Simulation summary

1. IrO3Sr (Cmcm, orthorhombic): DFT-r2SCAN volume 12.3 Å³/atom
2. Mg4O5V (C2/m, monoclinic): r²SCAN+U bulk modulus 170 GPa
3. AlMnOsTi (F-43m, cubic), double counting: fixed, bands: pbesol, kelvin: 600: PBEsol+DMFT at 600 K with a fixed double counting magnetic ions' share of the states at the poorer edge of the gap by DMFT, taken as 0 if there is no gap or a wide band sets it 0.00 %
4. C2N2NiTh4 (I4/mmm, tetragonal): DFT-r2SCAN formation energy -1.04 eV/atom
5. AgSSbTe (R3m, rhombohedral): DFT-HSE06 computed band gap 0.44 eV
6. orthorhombic GePt, (001) surface: DFT-PBEsol work function 4.69 eV
7. OsPdS3 (P2/m, monoclinic): r²SCAN+rVV10 formation energy -0.43 eV/atom
8. brownmillerite Al2Ca2O5: DFT-r2SCAN volume 11.3 Å³/atom